Task: estimate the RPBE result for the Sigma 17 (334)[1-10] symmetric tilt CSL boundary in tantalum (BCC) (remark: the same calculation in r2SCAN missed its lab check; a lower structure may exist; may depend on the cell's size).
Answer: grain boundary energy 1.302 J/m²

Task: estimate the rev-vdW-DF2//r2SCAN+rVV10 result for the etch step (*N)2(*NH)Si(OH) + HF(g) + HF(g) → (*N)2SiF(OH)···*NH2 + HF(g) (HF adding across the Si-N back bond (to *NH), with a second HF as the proton's relay) on (0001) surface of β-Si₃N₄ terminated by OH (6.0 nm⁻²) and NH (6.0 nm⁻²) (1.50 nm² cell) (remark: not checked against measurements; the surface is metastable, as it has a lower form).
Answer: co-adsorption energy of both molecules before reaction (negative if bound) -1.11 eV, reaction energy (from the separated reactants to the separated products) 0.42 eV, reaction energy (from the separated reactants to the separated products, at the best site found) 0.36 eV, reaction energy (from the separated reactants to the adsorbed products, before desorption) -0.23 eV and desorption energy of the gaseous product 0.65 eV

Q: What does binary-encounter-Bethe (BEB) theory on Hartree-Fock orbitals with an ωB97M-V threshold give for gaseous Sn(vinyl)4 (name: tetravinyltin) (remark: not checked against measurements)?
A: The peak total electron-impact ionization cross section is 23.4 Å² and the electron energy at the peak of the ionization cross section is 69 eV.

Task: estimate the LAK on r2SCAN geometries result for F-43m SiGe containing 3.7×10²⁰ cm⁻³ of Ga_Ge defects (1.56% of Ge sites) (ordered alloy, periodic array of neutral dopants, at the undoped r2SCAN lattice, no spin-orbit coupling) (remark: the same calculation in HSE06 missed its lab check).
Answer: optical effective mass (undoped host with as many holes in rigid bands) 0.314 m_e and unscreened plasma energy (undoped host with as many holes in rigid bands) 1.27 eV

Q: What does a collision-limit estimate on CCSD(T)//PBE0-D3(BJ) give for the gas-phase reaction Ca(mmp)2 → Ca(mmp) + mmp (mmp: 1-methoxy-2-methyl-2-propoxo) (remark: not checked against measurements)?
A: The log10 of an upper bound on the high-pressure rate constant in s⁻¹ (200 °C) is -32.2, the log10 of an upper bound on the high-pressure rate constant in s⁻¹ (300 °C) is -22.9 and the log10 of an upper bound on the high-pressure rate constant in s⁻¹ (400 °C) is -16.4.

Task: estimate the HSE06 result for Ti on W's site beside O on Se's site in free-standing monolayer 2H-WSe2 (remark: a lower bound, as the guest's own compounds aren't counted; not checked against measurements).
Answer: formation energy when neutral (W-rich, with Ti from hcp Ti and O from O2 gas) -3.37 eV and formation energy when neutral (Se-rich, with Ti from hcp Ti and O from O2 gas) -4.34 eV

Task: estimate the RPBE//rev-vdW-DF2 result for BH₃ adsorbed on Ir(111) already carrying 13.6 F adatoms per square nanometre (1.03 nm² cell) (remark: the same calculation in rev-vdW-DF2 missed its lab check on clean surfaces).
Answer: adsorption energy (negative if bound) 0.12 eV

Task: estimate the optB88-vdW on rev-vdW-DF2 geometries result for an ordered monolayer of the alkyne C10H18 (R-C≡CH → RCC* + ½ H2, R = octyl) on Cu(111) (clean surface) (5.21 molecules per nm², 2 per cell) (remark: not checked against measurements; noisy by about 0.05 eV).
Answer: work function of the uncoated surface 5.08 eV

Task: estimate the HSE06 on r2SCAN geometries result for an In atom (neighbours O at 2.15, 2.26, 2.30 and 2.31 Å; nearest metal Zn at 3.13 Å; 3.27 Å from the defect) with the most spin in its sphere at an O vacancy holding one H (charge 0; as H on metal; the missing O was bonded to 2 In and 1 Ga; nearest metals Ga at 1.7 Å, In at 2.3 Å, In at 3.3 Å, Ga at 3.5 Å and Zn at 3.7 Å) in InGaZnO₄ (amorphous, quench rate = 270 K/ps) (remark: a learned potential made the glass; this form is never the stable one in HSE06).
Answer: net s spin on the atom (in its PAW sphere) 0.259 electrons, net p spin on the atom (in its PAW sphere) 0.080 electrons and net d spin on the atom (in its PAW sphere) 0.002 electrons

Q: What does r2SCAN give for substitutional Mo on Si sites at the Σ11 (113)[1-10] STGB in fluorite CoSi₂ (2.13 solute atoms per nm²)?
A: The shortest Mo-Co distance is 2.32 Å, the shortest Mo-Si distance is 2.58 Å and the expansion normal to the boundary, relative to the clean one is 0.04 Å.

Q: What does harmonic transition-state theory on RPBE//rev-vdW-DF2 give for the reaction Mo(N(CH3)2)4* + H* → Mo(N(CH3)2)3* + HN(CH3)2* on Mo(110) precovered with 11.4 H per nm² (1.75 nm² cell) (remark: may be too fast, as any rise to the separated fragments isn't counted)?
A: The log10 of the forward rate constant in s⁻¹ (200 °C, per site at unit coverages) is -4.7, the log10 of the forward rate constant in s⁻¹ (300 °C, per site at unit coverages) is -1.7 and the log10 of the forward rate constant in s⁻¹ (400 °C, per site at unit coverages) is 0.5.

Q: What does transition-state theory on r2SCAN+rVV10 give for the reaction O-H* + Hf(NMe2)4 → O-Hf(NMe2)3* + HNMe2 (Hf(NMe2)4 = tetrakis(dimethylamido)hafnium) at a full inhibitor layer of acetic acid (bound by AcOH + OH* → C2H3O2* + H2O; 3.4 per nm²), less one molecule per cell, on amorphous WO3 with 4.1 OH per nm² (a model of tungsten's native oxide) (1.46 nm² cell, gas at 10 Pa) (remark: not checked against measurements; from a constrained structure, not a true saddle; its electronic state is in doubt; may be too low, as electrons probably enter the slab's coarsely sampled conduction band; one patch of a glass that a learned potential made; the constraint may raise the top; with estimated vibrations)?
A: The log10 of the net rate per site in s⁻¹, ignoring competing reactions (150 °C) is 4.1, the log10 of the net rate per site in s⁻¹, ignoring competing reactions (250 °C) is 3.1 and the log10 of the net rate per site in s⁻¹, ignoring competing reactions (350 °C) is 1.8.

Q: What does transition-state theory on r2SCAN+rVV10 (no better than guessing on published processes) give for the initial uptake of bis(ethylcyclopentadienyl)ruthenium after the inhibitor butanethiol (100 Pa; a layer with a one-molecule gap in each cell wherever it stays) on pristine Cu(111) against a methylated amorphous SiO₂ model of SiOCH bearing 2.8 Si-CH₃ and 1.4 OH groups per nm² (precursor at 10 Pa) (remark: this method missed its lab check on sticking probabilities; first steps on ideal surfaces, not a film's selectivity; one patch of a glass that a learned potential made; the slab may have a lower form; this approach missed its lab check on selectivity; uptake on Cu(111) may be too high; uptake on SiOCH may be too high)?
A: The log10 of the uptake rate on Cu(111) over that on SiOCH (250 °C) is -0.7.

Q: What does ωB97M-V//ωB97X-D3(BJ) give for the gas-phase ion-pair formation e⁻ + CH2SiMe3 → CH3Si(CH)(CH3)2⁺ (rearranged) + H⁻ + e⁻ (parent molecule: trimethylsilylmethyl radical) (remark: not checked against measurements)?
A: The thermochemical threshold energy at 0 K is 9.30 eV.

Task: estimate the r2SCAN result for Sn migration by the vacancy mechanism in CuAl2 (I4/mcm) (on Al's site, paired with a vacancy of Al, rich limits set by the pure elements or spontaneous vacancies, ignoring other compounds) (remark: this method missed its lab check; an upper bound; diffusion in real samples may be far faster).
Answer: activation energy of diffusion with equilibrium vacancies (Cu-rich) 1.63 eV and activation energy of diffusion with equilibrium vacancies (Al-rich) 1.87 eV

Q: What does r2SCAN with HSE06 band edges give for a C_Ba center in rhombohedral BaTiO₃ (R3m, #160) (with the pure elements as reservoirs) (remark: not checked against measurements)?
A: The formation energy with Fermi level in mid gap is 6.35 eV and the most stable charge with Fermi level in mid gap is 2 e.